## ordered GaP0.5As0.5 in Pmc21, no. 26, neutral phosphorus vacancy (site 1 of 2), supercell size: 32 atoms
r²SCAN results
mean radial displacement of the defect's first coordination shell (positive outward): -0.146 angstrom
maximum atomic displacement in the host lattice: 0.741 angstrom